According to GGA-PBEsol, Au2SnGeTe4 in Fmm2 has a formation energy of 0.0 eV per atom.
According to r2SCAN+SOC, TiAl₃Co₄ in Im3̄m, No. 229 (remark: doubtful: a missing or small moment may come from starting with too little spin, or none) has a TiCo–AlCo mixing energy (Pm3̄m endmembers as reference) of -0.113 meV per atom.
According to GGA-PBEsol, BaMg₂AgAu in I4mm, No. 107 has a calculated E_gap of 0.0 eV.
At the GGA-PBEsol level, MgGa₂SiSb₄ in I4̄2m, No. 121 shows a formation energy of -0.1 eV per atom.